Calculated properties

Q: What does r2SCAN give for SnSiO4 (space group P-42_1m)?
A: The crystal density is 5.926 g/cc, the nearest-neighbor distance averaged over all atoms is 1.831 Å, the a-axis lattice constant is 4.466 Å, the lattice parameter c is 5.924 Å and the avg. distance from Si to its 6 NNs is 1.821 Å.

Task: estimate the PBEsol result for GaAlPAs (space group P3m1) (3 + 3 superlattice).
Answer: crystal density 3.916 g/cc, nearest-neighbor distance averaged over all atoms 2.386 Å, a-axis lattice constant 3.932 Å, lattice parameter c 19.25 Å, avg. distance from Al to its 4 NNs 2.410 Å and avg. distance from Ga to its 4 NNs 2.405 Å

Q: What does PBE give for NbTaCN (space group Pma2) (2 + 2 superlattice)?
A: The crystal density is 11.36 g/cc, the nearest-neighbor distance averaged over all atoms is 2.213 Å, the a-axis lattice constant is 5.466 Å, the b-axis lattice constant is 5.269 Å, the lattice parameter c is 6.086 Å and the avg. distance from N to its 6 NNs is 2.231 Å.

Q: What does PBE give for Ti2Ta3Hf3 (space group Pmma) (2 + 2 superlattice)?
A: The crystal density is 12.51 g/cc, the nearest-neighbor distance averaged over all atoms is 2.832 Å, the a-axis lattice constant is 3.356 Å, the b-axis lattice constant is 9.598 Å, the lattice parameter c is 9.675 Å and the avg. distance from Ta to its 8 NNs is 2.890 Å.

Q: What does PBE give for Ta2SiGe (space group Pmm2)?
A: The crystal density is 11.56 g/cc, the nearest-neighbor distance averaged over all atoms is 2.694 Å, the a-axis lattice constant is 2.963 Å, the b-axis lattice constant is 4.069 Å, the lattice parameter c is 5.511 Å and the avg. distance from Ta to its 6 NNs is 2.701 Å.

Q: What does PBEsol give for InGaSb2 (space group P3m1) (3 + 3 superlattice)?
A: The crystal density is 5.654 g/cc, the nearest-neighbor distance averaged over all atoms is 2.713 Å, the a-axis lattice constant is 4.448 Å, the lattice parameter c is 22.01 Å, the avg. distance from Ga to its 4 NNs is 2.689 Å and the avg. distance from In to its 4 NNs is 2.781 Å.

Task: estimate the PBEsol result for In2GaScO6 (space group P-6m2) (1 + 1 superlattice).
Answer: crystal density 5.998 g/cc, nearest-neighbor distance averaged over all atoms 2.034 Å, a-axis lattice constant 3.390 Å, lattice parameter c 12.24 Å, avg. distance from Sc to its 5 NNs 2.021 Å and avg. distance from Ga to its 5 NNs 1.952 Å

Task: estimate the r2SCAN result for Ti2ZrHfSi2Ge2 (space group Pm) (2 + 2 superlattice).
Answer: crystal density 7.082 g/cc, nearest-neighbor distance averaged over all atoms 2.576 Å, a-axis lattice constant 6.811 Å, b-axis lattice constant 3.758 Å, lattice parameter c 10.38 Å and interaxial angle β in the conventional cell 90.25 deg

Task: estimate the PBE result for CoNiCu2Al4 (space group P4/mmm) (2 + 2 superlattice).
Answer: crystal density 5.815 g/cc, nearest-neighbor distance averaged over all atoms 2.513 Å, a-axis lattice constant 2.902 Å, lattice parameter c 23.92 Å, avg. distance from Co to its 8 NNs 2.477 Å and avg. distance from Ni to its 8 NNs 2.502 Å

Q: What does r2SCAN give for VTiSiGe (space group Pmmn) (1 + 1 superlattice)?
A: The crystal density is 5.766 g/cc, the nearest-neighbor distance averaged over all atoms is 2.520 Å, the a-axis lattice constant is 3.509 Å, the b-axis lattice constant is 4.424 Å, the lattice parameter c is 7.404 Å and the avg. distance from Si to its 12 NNs is 2.723 Å.

Q: What does PBEsol give for PtPd (space group P4/mmm) (3 + 3 superlattice)?
A: The crystal density is 16.96 g/cc, the nearest-neighbor distance averaged over all atoms is 2.745 Å, the a-axis lattice constant is 2.759 Å, the lattice parameter c is 11.63 Å, the avg. distance from Pd to its 12 NNs is 2.748 Å and the avg. distance from Pt to its 12 NNs is 2.759 Å.

Task: estimate the PBE result for Ta (space group Im-3m).
Answer: crystal density 16.43 g/cc, nearest-neighbor distance averaged over all atoms 2.875 Å, a-axis lattice constant 3.319 Å and avg. distance from Ta to its 8 NNs 2.875 Å
Measurements on it find a density of 16600 kg/m³ (at STP) and a = 3.3 Å (cubic).

Task: estimate the PBE result for GaAlP2 (space group P-4m2) (3 + 3 superlattice).
Answer: crystal density 3.152 g/cc, nearest-neighbor distance averaged over all atoms 2.384 Å, a-axis lattice constant 3.898 Å, lattice parameter c 16.50 Å, avg. distance from Ga to its 4 NNs 2.387 Å and avg. distance from Al to its 4 NNs 2.384 Å

Task: estimate the PBEsol result for In4AsPSb2 (space group P222_1) (2 + 2 superlattice).
Answer: crystal density 5.487 g/cc, nearest-neighbor distance averaged over all atoms 2.662 Å, a-axis lattice constant 6.273 Å, b-axis lattice constant 12.49 Å, lattice parameter c 6.245 Å and avg. distance from As to its 4 NNs 2.673 Å

Task: estimate the PBEsol result for ZnMgSi2N4 (space group P3m1) (1 + 1 superlattice).
Answer: crystal density 3.932 g/cc, nearest-neighbor distance averaged over all atoms 1.782 Å, a-axis lattice constant 3.065 Å, lattice parameter c 10.48 Å, avg. distance from Zn to its 4 NNs 1.978 Å and avg. distance from Mg to its 4 NNs 2.000 Å

Q: What does r2SCAN+rVV10 give for NbMoSSe3 (space group Pmm2)?
A: The crystal density is 6.097 g/cc, the nearest-neighbor distance averaged over all atoms is 2.503 Å, the a-axis lattice constant is 3.363 Å, the b-axis lattice constant is 12.75 Å, the lattice parameter c is 5.817 Å and the avg. distance from Mo to its 6 NNs is 2.521 Å.